| Compound | Case | Functional | Remark | Result |
|---|---|---|---|---|
| gaseous CoCp(CO)(N2) | name: carbonyl(cyclopentadienyl)(dinitrogen)cobalt | r2SCAN-D4//ωB97X-D3(BJ) | not checked against measurements; another form is lower in this method | VDE of the anion (dissociated into weakly bound fragments) 1.54 eV |
| gaseous GaMe2(iPr-amd) | name: (N,N'-diisopropylacetamidinato)dimethylgallium | B2GP-PLYP-D3(BJ)//ωB97X-D3(BJ) | not checked against measurements; the ion is at best metastable | anion vertical electron detachment energy (VEDE) 0.24 eV |
| gaseous Sn(OH)(iPr-amd) | name: (N,N'-diisopropylacetamidinato)(hydroxo)tin | B2GP-PLYP-D3(BJ)//ωB97X-D3(BJ) | not checked against measurements; the ion is at best metastable | anion vertical electron detachment energy (VEDE) 0.81 eV |
| gaseous Fe(CO)4(NMe3) | name: tetracarbonyl(trimethylamine)iron | B2GP-PLYP-D3(BJ)//ωB97X-D3(BJ) | not checked against measurements; spin-contaminated; an electronic state is unsure | VDE of the anion (dissociated into weakly bound fragments) 2.57 eV |